First-principles data

crystal, symmetry, system, theory, S nearest-neighbour distance at the dislocation core [angstrom], Löwdin charge on S at the dislocation core [e], separation between the most favourable binding site and the centre of the dislocation core [angstrom], percentage excess in Voronoi volume at its preferred site in the pristine core [%]
Al, Fm-3m, "S on Al's site at the 1/2⟨110⟩ 60° dislocation, Burgers vector 1/2⟨110⟩, line along ⟨110⟩, glide plane (111), one defect per 8.5 Å of line", PBEsol, 2.39, -0.13, 2.6, 6.3